Calculated properties

r²SCAN+D4 predicts that trigonal P [P-3m1, no. 164] has a B_0 of 34 GPa. As measured, P (black, Cmce) has a bulk modulus of 30.4 GPa (298 K, isothermal).